DFT results

- 4H-SiC (space group P63mc), at 3 GPa: DFT-PBEsol length of lattice vector a 3.064 Å, length of lattice vector c 10.03 Å, mass density 3.266 g cm⁻³, average nearest-neighbor distance ⟨dNN⟩ 1.876 Å, shortest bond length from Si to its first coordination sphere 1.875 Å, longest center-to-vertex distance in the Si coordination polyhedron 1.886 Å [measured: SiC (4H, P63mc) at ambient pressure: a = 3.073, c = 10.053 Å (300 K, X-ray diffraction); SiC (mixed 4H and 6H, P63mc) at ambient pressure: density 3.21 g/cm³ (ceramic, sintered with 1.5 wt% C added, about 0.6 wt% O in powder)]